DFT results

chalcopyrite silver gallium telluride | HSE06 + spin-orbit coupling | intrinsic Seebeck coefficient at 600 K with DOS scattering: -875 μV/K | intrinsic Seebeck coefficient at 900 K with DOS scattering: -590 μV/K
BiSbTe₃ in No. 10 | HSE06 + spin-orbit coupling | intrinsic Seebeck coefficient at 300 K with DOS scattering: -100 μV/K | intrinsic Seebeck coefficient at 600 K with DOS scattering: -106 μV/K | intrinsic Seebeck coefficient at 900 K with DOS scattering: -100 μV/K
Cu₂ZnSiTe₂Se₂ in No. 42 | HSE06 + spin-orbit coupling | intrinsic Seebeck coefficient at 600 K with DOS scattering: -549 μV/K | intrinsic Seebeck coefficient at 900 K with DOS scattering: -426 μV/K
SrCaGaGeN in P21/m | r2SCAN + spin-orbit coupling (remark: The undoped crystal's own electrons and holes change the coefficient by 10 μV/K or more up to 10¹⁸ per cm³ at 300 K, up to 10¹⁹ at 600 K and up to 10²⁰ at 900 K, and the second set's often at heavier doping and lower temperature too. Those values hang on the gap, and on giving electrons and holes the same relaxation time. r2SCAN usually makes a gap too narrow. HSE06 gives these bands a gap of 0.49 eV) | intrinsic Seebeck coefficient at 300 K with DOS scattering: 350 μV/K | intrinsic Seebeck coefficient at 600 K with DOS scattering: 206 μV/K | intrinsic Seebeck coefficient at 900 K with DOS scattering: 163 μV/K
mercuric chromate in No. 63 | r2SCAN + spin-orbit coupling | intrinsic Seebeck coefficient at 900 K with DOS scattering: -254 μV/K
HgZnS₂ in No. 8 | HSE06 + spin-orbit coupling | intrinsic Seebeck coefficient at 900 K with DOS scattering: -846 μV/K
wurtzite gallium phosphide | r2SCAN + spin-orbit coupling | intrinsic Seebeck coefficient at 900 K with DOS scattering: 279 μV/K
BaPt2P3 in P21/c | HSE06 + spin-orbit coupling | intrinsic Seebeck coefficient at 300 K with DOS scattering: 641 μV/K | intrinsic Seebeck coefficient at 600 K with DOS scattering: 293 μV/K | intrinsic Seebeck coefficient at 900 K with DOS scattering: 137 μV/K
Ag₉BS₆ in No. 1 | HSE06 + spin-orbit coupling | intrinsic Seebeck coefficient at 900 K with DOS scattering: -622 μV/K
CdGeAsP in No. 24 | HSE06 + spin-orbit coupling | intrinsic Seebeck coefficient at 600 K with DOS scattering: -897 μV/K | intrinsic Seebeck coefficient at 900 K with DOS scattering: -596 μV/K
Ba₂ZnSbP in No. 11 | HSE06 + spin-orbit coupling | intrinsic Seebeck coefficient at 600 K with DOS scattering: 728 μV/K | intrinsic Seebeck coefficient at 900 K with DOS scattering: 488 μV/K
SrGeSe₂ in No. 26 | r2SCAN + spin-orbit coupling (remark: The undoped crystal's own electrons and holes change the coefficient by 10 μV/K or more up to 10¹⁸ per cm³ at 900 K, and the second set's often at heavier doping and lower temperature too. Those values hang on the gap, and on giving electrons and holes the same relaxation time. r2SCAN usually makes a gap too narrow. HSE06 gives these bands a gap of 1.07 eV) | intrinsic Seebeck coefficient at 600 K with DOS scattering: -633 μV/K | intrinsic Seebeck coefficient at 900 K with DOS scattering: -481 μV/K
W₇MoSe₁₆ in No. 187 | HSE06 + spin-orbit coupling | intrinsic Seebeck coefficient at 900 K with DOS scattering: 282 μV/K
silver nitrite in No. 44 | r2SCAN + spin-orbit coupling (remark: The undoped crystal's own electrons and holes change the coefficient by 10 μV/K or more up to 10¹⁸ per cm³ at 900 K, and the second set's often at heavier doping and lower temperature too. Those values hang on the gap, and on giving electrons and holes the same relaxation time. r2SCAN usually makes a gap too narrow. HSE06 gives these bands a gap of 2.65 eV) | intrinsic Seebeck coefficient at 900 K with DOS scattering: 56 μV/K
CuCoSnS4 in Imma | r2SCAN + spin-orbit coupling (remark: The undoped crystal's own electrons and holes change the coefficient by 10 μV/K or more up to 10¹⁹ per cm³ at 600 K and up to 10²⁰ at 900 K, and the second set's often at heavier doping and lower temperature too. Those values, of which some even have their sign reversed, hang on the gap, and on giving electrons and holes the same relaxation time. r2SCAN usually makes a gap too narrow) | intrinsic Seebeck coefficient at 300 K with DOS scattering: -675 μV/K | intrinsic Seebeck coefficient at 600 K with DOS scattering: -385 μV/K | intrinsic Seebeck coefficient at 900 K with DOS scattering: -282 μV/K
CsGa₃ in No. 119 | HSE06 + spin-orbit coupling | intrinsic Seebeck coefficient at 300 K with DOS scattering: -246 μV/K | intrinsic Seebeck coefficient at 600 K with DOS scattering: -143 μV/K | intrinsic Seebeck coefficient at 900 K with DOS scattering: -105 μV/K
Sr₃GeO in No. 74 | r2SCAN + spin-orbit coupling (remark: The undoped crystal's own electrons and holes change the coefficient by 10 μV/K or more up to 10¹⁸ per cm³ at 600 K and up to 10¹⁹ at 900 K, and the second set's often at heavier doping and lower temperature too. Those values hang on the gap, and on giving electrons and holes the same relaxation time. r2SCAN usually makes a gap too narrow. HSE06 gives these bands a gap of 0.56 eV) | intrinsic Seebeck coefficient at 300 K with DOS scattering: 278 μV/K | intrinsic Seebeck coefficient at 600 K with DOS scattering: 83 μV/K | intrinsic Seebeck coefficient at 900 K with DOS scattering: 20 μV/K
AgCuCdSiS4 in I-4 | r2SCAN + spin-orbit coupling (remark: The undoped crystal's own electrons and holes change the coefficient by 10 μV/K or more up to 10¹⁸ per cm³ at 900 K, and the second set's often at heavier doping and lower temperature too. Those values hang on the gap, and on giving electrons and holes the same relaxation time. r2SCAN usually makes a gap too narrow. HSE06 gives these bands a gap of 2.10 eV) | intrinsic Seebeck coefficient at 900 K with DOS scattering: -664 μV/K
CaHgSn in P63mc | r2SCAN + spin-orbit coupling (remark: The undoped crystal's own electrons and holes change the coefficient by 10 μV/K or more up to 10²⁰ per cm³ at 300 K, up to 10²⁰ at 600 K and up to 10²⁰ at 900 K, and the second set's often at heavier doping and lower temperature too. Those values, of which some even have their sign reversed, hang on the overlap, and on giving electrons and holes the same relaxation time. r2SCAN can close a real gap. HSE06 gives these bands no gap) | intrinsic Seebeck coefficient at 300 K with DOS scattering: 33 μV/K | intrinsic Seebeck coefficient at 600 K with DOS scattering: 41 μV/K | intrinsic Seebeck coefficient at 900 K with DOS scattering: 37 μV/K
C7H4N3OTl in P-1 | r2SCAN + spin-orbit coupling (remark: The holes are so heavy that they may hop rather than move in bands, which the calculation assumes) | intrinsic Seebeck coefficient at 900 K with DOS scattering: -706 μV/K
Fe(C4H4N8)(SCN)2·2H2O in P-1 | r2SCAN + spin-orbit coupling (remark: The undoped crystal's own electrons and holes change the coefficient by 10 μV/K or more up to 10¹⁹ per cm³ at 600 K and up to 10²⁰ at 900 K, and the second set's often at heavier doping and lower temperature too. Those values, of which some even have their sign reversed, hang on the gap, and on giving electrons and holes the same relaxation time. r2SCAN usually makes a gap too narrow. HSE06 gives these bands a gap of 1.83 eV; The holes are so heavy that they may hop rather than move in bands, which the calculation assumes) | intrinsic Seebeck coefficient at 600 K with DOS scattering: -163 μV/K | intrinsic Seebeck coefficient at 900 K with DOS scattering: -102 μV/K
CuHg₂GaSe₄ in No. 121 | r2SCAN + spin-orbit coupling (remark: The undoped crystal's own electrons and holes change the coefficient by 10 μV/K or more up to 10¹⁹ per cm³ at 300 K, up to 10²⁰ at 600 K and up to 10²⁰ at 900 K, and the second set's often at heavier doping and lower temperature too. Those values, of which some even have their sign reversed, hang on the gap, and on giving electrons and holes the same relaxation time. r2SCAN can close a real gap) | intrinsic Seebeck coefficient at 300 K with DOS scattering: -67 μV/K | intrinsic Seebeck coefficient at 600 K with DOS scattering: -44 μV/K | intrinsic Seebeck coefficient at 900 K with DOS scattering: -36 μV/K
AgIn5Te8 in P-42m | HSE06 + spin-orbit coupling | intrinsic Seebeck coefficient at 600 K with DOS scattering: -724 μV/K | intrinsic Seebeck coefficient at 900 K with DOS scattering: -487 μV/K
P₂TeSe₆ in No. 146 | HSE06 + spin-orbit coupling | intrinsic Seebeck coefficient at 900 K with DOS scattering: 335 μV/K